{"formula": "gaseous CrOCl3", "case": "name: trichlorooxochromium", "xc": "ωB97X-D3(BJ)", "maximum Cl-Cr-O angle [°]": 114}